| Crystal | Space group | System | Functional | Remark | Result |
|---|---|---|---|---|---|
| Ag4HgGe2S7 | Cc | interstitial H | hybrid DFT (HSE06) | further charges may be stable | transition level above valence band (+1/-1) 1.58 eV; transition level below conduction band (+1/-1) 0.05 eV |
| cesium tetrathioarsenate | Pnma | S-site Cl, site 4c at 0.21 0.25 0.75 | r2SCAN+rVV10 with HSE06 band edges | - | transition level above valence band (+1/0) 1.48 eV; transition level below conduction band (+1/0) 2.00 eV; transition level above valence band (0/-1) 2.02 eV; transition level below conduction band (0/-1) 1.45 eV |